CHC(O)O on Rh(100)
functional: rev-vdW-DF2
net Bader charge of the adsorbate: -0.76 e
change in work function due to adsorption of one adsorbate per 1.16 nm²: 0.59 eV
highest-frequency harmonic mode of the adsorbate: 2964 cm⁻¹

decomposition of chemisorbed or physisorbed SiI$_2$ to surface-bound SiI and I on Si/Ti-terminated Ti$_5$Si$_3$(0001)
functional: RPBE//rev-vdW-DF2
remark: the program warned about an electronic state; further bonds break past the saddle
energy barrier for the surface reaction from the adsorbed initial state: 1.06 eV
transition-state energy relative to the gas-phase reactant: -1.74 eV